Crystal & Functional & Remark & κAF at 300 K [W/m·K] & α(300 K) [mm²/s] \\
\hline
non-crystalline GeSbTeSe (atomic ratio Ge:Sb:Te:Se = 23:18:18:41) & r2SCAN+rVV10 & a learned potential made the glass; this method failed its lab check; its conductivities tend to be low & 0.155 & 0.120 \\
non-crystalline GeSbTeSe (atomic ratio Ge:Sb:Te:Se = 20:22:27:31) & r2SCAN+rVV10 & a learned potential made the glass; this method failed its lab check; its conductivities tend to be low & 0.153 & 0.120 \\
non-crystalline Al–Ti–La–O (25 at.% Al, 7.3 at.% Ti, 6.2 at.% La and 61.5 at.% O) & r2SCAN+rVV10 & a learned potential made the glass; this method failed its lab check; its conductivities tend to be low & 1.09 & 0.457 \\
amorphous C79H21 at 2.171 g/cm³ & r2SCAN+rVV10 & a learned potential made the glass; this method failed its lab check; its conductivities tend to be low & 1.45 & 0.808 \\
amorphous B70N30 at 3.190 g/cm³ & r2SCAN+rVV10 & a learned potential made the glass; the glass is under strong stress; this method failed its lab check; its conductivities tend to be low & 2.26 & 0.859 \\
non-crystalline Si–La–O (26.4 at.% Si, 8.3 at.% La and 65.3 at.% O) & r2SCAN+rVV10 & a learned potential made the glass; this method failed its lab check; its conductivities tend to be low & 0.685 & 0.374 \\
non-crystalline GeTeSe (atomic ratio Ge:Te:Se = 33:14:53) & r2SCAN+rVV10 & a learned potential made the glass; this method failed its lab check; its conductivities tend to be low & 0.147 & 0.116 \\
non-crystalline SbTeSe (atomic ratio Sb:Te:Se = 22:59:19) & r2SCAN+rVV10 & a learned potential made the glass; this method failed its lab check; its conductivities tend to be low & 0.160 & 0.135 \\